According to r²SCAN+rVV10, P6/mmm YCu5(0001) on I41/amd YPO4(110) has a minimum distance across the interface d_min of 2.24 angstrom and a dipole potential step across the interface of 0.251 eV.
At the r²SCAN+rVV10 with HSE06 band edges level, the MAX-phase Ti₂GaN(0001)/hexagonal WSe₂(0001) contact (remark: this method failed a lab check: a barrier's change between two metals on one substrate) shows an electron Schottky barrier of 0.613 eV and a hole Schottky barrier of 0.802 eV.